DFT results

Q: What does LDA give for Hf0.5Zr0.5O2 (Pca2₁) doped with Ce at 6.25% of the cation sublattice ((001)-oriented film, ε = +2% (biaxial), one Hf15Zr15Ce2O64 special quasirandom structure, monodomain, x1 along the long cell axis, x3 along P referenced to fluorite) (remark: not checked against measurements)?
A: The elastic stiffness C44 is 85 GPa, the elastic stiffness C55 is 78 GPa and the elastic stiffness C66 is 109 GPa.

Task: estimate the LDA result for polar orthorhombic (Pca21) ZrO2 with Y on 6.25% of the cation sites and compensating vacancies on 1.56% of the O sites ((001)-oriented film, ε = +1% (biaxial), one Zr30Y2O63 special quasirandom structure, monodomain, x1 along the long cell axis, x3 along P referenced to fluorite) (remark: not checked against measurements).
Answer: elastic stiffness C44 79 GPa, elastic stiffness C55 76 GPa and elastic stiffness C66 107 GPa

Q: What does LDA give for polar orthorhombic (Pca21) Hf0.5Zr0.5O2 with Ca on 3.12% of the cation sites and compensating vacancies on 1.56% of the O sites ((111) film at -2% biaxial strain, one quasi-random Zr16Hf15CaO63 cell, single domain, axis 1 the long one and 3 along the polarization as counted from fluorite) (remark: not checked against measurements)?
A: The elastic stiffness C44 is 88 GPa, the elastic stiffness C55 is 92 GPa and the elastic stiffness C66 is 128 GPa.

Task: estimate the LDA result for polar orthorhombic (Pca21) Hf0.5Zr0.5O2 with Cr on 18.8% of the cation sites and compensating vacancies on 4.69% of the O sites (zero stress, single Hf13Zr13Cr6O61 SQS, single domain, axis 1 ∥ long axis, axis 3 ∥ P (fluorite reference)) (remark: not checked against measurements).
Answer: elastic stiffness C44 78 GPa, elastic stiffness C55 56 GPa and elastic stiffness C66 88 GPa

Task: estimate the PBEsol result for La–Gd co-doped polar o-phase ZrO2 (Pca2_1) with La on 6.25% and Gd on 6.25% of cation sites, compensated by vacancies on 3.12% of O sites (zero stress, single Zr28La2Gd2O62 SQS, single domain, axis 1 ∥ long axis, axis 3 ∥ P (fluorite reference)) (remark: not checked against measurements; the polar phase is strongly distorted).
Answer: elastic stiffness C44 52 GPa, elastic stiffness C55 47 GPa and elastic stiffness C66 68 GPa

Task: estimate the PBEsol result for polar orthorhombic (Pca21) ZrO2 with Ta on 12.5% of the cation sites and N on 6.25% of the anion sites (zero stress, single Zr28Ta4O60N4 SQS, single domain, axis 1 ∥ long axis, axis 3 ∥ P (fluorite reference)) (remark: not checked against measurements).
Answer: elastic stiffness C44 82 GPa, elastic stiffness C55 86 GPa and elastic stiffness C66 121 GPa

Task: estimate the PBEsol result for polar orthorhombic (Pca21) HfO2 with Y on 6.25% of the cation sites and Ta on 6.25% of the cation sites ((001)-oriented film, ε = 0% (biaxial), one Hf28Y2Ta2O64 special quasirandom structure, monodomain, x1 along the long cell axis, x3 along P referenced to fluorite) (remark: not checked against measurements).
Answer: elastic stiffness C44 89 GPa, elastic stiffness C55 89 GPa and elastic stiffness C66 129 GPa

Q: What does HSE06 give for polar orthorhombic (Pca21) ZrO2 with La on 3.12% of the cation sites and Ta on 3.12% of the cation sites (zero stress, single Zr30LaTaO64 SQS, single domain, axis 1 ∥ long axis, axis 3 ∥ P (fluorite reference)) (remark: not checked against measurements)?
A: The elastic stiffness C44 is 87 GPa, the elastic stiffness C55 is 77 GPa and the elastic stiffness C66 is 116 GPa.

Task: estimate the r²SCAN+rVV10 result for polar orthorhombic (Pca21) HfO2 with Si on 6.25% of the cation sites and Ce on 6.25% of the cation sites (stress-free, one quasi-random Hf28Si2Ce2O64 cell, single domain, axis 1 the long one and 3 along the polarization as counted from fluorite) (remark: not checked against measurements).
Answer: elastic stiffness C44 84 GPa, elastic stiffness C55 54 GPa and elastic stiffness C66 101 GPa

Q: What does r2SCAN give for polar orthorhombic (Pca21) ZrO2 with La on 6.25% of the cation sites and Nb on 6.25% of the cation sites (stress-free, one quasi-random Zr28La2Nb2O64 cell, single domain, axis 1 the long one and 3 along the polarization as counted from fluorite) (remark: not checked against measurements)?
A: The elastic stiffness C44 is 79 GPa, the elastic stiffness C55 is 72 GPa and the elastic stiffness C66 is 107 GPa.

Q: What does LDA give for Ga–Sc co-doped polar o-phase ZrO2 (Pca2_1) with Ga on 6.25% and Sc on 6.25% of cation sites, compensated by vacancies on 3.12% of O sites (zero stress, single Zr28Ga2Sc2O62 SQS, single domain, axis 1 ∥ long axis, axis 3 ∥ P (fluorite reference)) (remark: not checked against measurements; the polar phase is strongly distorted)?
A: The elastic stiffness C44 is 36 GPa, the elastic stiffness C55 is 55 GPa and the elastic stiffness C66 is 86 GPa.

Q: What does r²SCAN+rVV10 give for polar orthorhombic (Pca21) HfO2 with La on 12.5% of the cation sites and Ta on 12.5% of the cation sites (zero stress, single Hf24La4Ta4O64 SQS, single domain, axis 1 ∥ long axis, axis 3 ∥ P (fluorite reference)) (remark: not checked against measurements; the polar phase is strongly distorted)?
A: The elastic stiffness C44 is 75 GPa, the elastic stiffness C55 is 34 GPa and the elastic stiffness C66 is 80 GPa.

Task: estimate the r²SCAN+rVV10 result for Hf0.5Zr0.5O2, polar orthorhombic Pca21 structure, O sublattice 3.12% vacant with no charge compensation ((111)-oriented film, ε = -2% (biaxial), one Hf16Zr16O62 special quasirandom structure, monodomain, x1 along the long cell axis, x3 along P referenced to fluorite) (remark: not checked against measurements).
Answer: elastic stiffness C44 96 GPa, elastic stiffness C55 105 GPa and elastic stiffness C66 143 GPa

Q: What does r2SCAN give for Hf0.75Zr0.25O2, polar orthorhombic Pca21 structure, O sublattice 6.25% vacant with no charge compensation (zero stress, single Hf24Zr8O60 SQS, single domain, axis 1 ∥ long axis, axis 3 ∥ P (fluorite reference)) (remark: not checked against measurements)?
A: The elastic stiffness C44 is 90 GPa, the elastic stiffness C55 is 87 GPa and the elastic stiffness C66 is 127 GPa.

Q: What does LDA give for polar orthorhombic (Pca21) ZrO2 with Ba on 6.25% of the cation sites and compensating vacancies on 3.12% of the O sites ((001)-oriented film, ε = 0% (biaxial), one Zr30Ba2O62 special quasirandom structure, monodomain, x1 along the long cell axis, x3 along P referenced to fluorite) (remark: not checked against measurements)?
A: The elastic stiffness C44 is 82 GPa, the elastic stiffness C55 is 79 GPa and the elastic stiffness C66 is 102 GPa.

Q: What does LDA give for polar orthorhombic (Pca21) Hf0.5Zr0.5O2 with Nb on 6.25% of the cation sites and N on 3.12% of the anion sites (zero stress, single Hf15Zr15Nb2O62N2 SQS, single domain, axis 1 ∥ long axis, axis 3 ∥ P (fluorite reference)) (remark: not checked against measurements)?
A: The elastic stiffness C44 is 90 GPa, the elastic stiffness C55 is 96 GPa and the elastic stiffness C66 is 135 GPa.